formula  space group  method  result
RuCuZn  P4/nmm  r2SCAN meta-GGA  K0 173 GPa
La2HTe2F  P-6m2  r2SCAN shifted to the HSE06 gap  real part of the refractive index at 589 nm with the electric field perpendicular to c 2.94; nc(589 nm) 3.07